1. kochkarite (PbBi4Te7), neutral bismuth vacancy (site 2 of 2), 36-atom cell, from the pure elements: PBE+D3(BJ) (remark: doubtful) ΔE_f 2.80 eV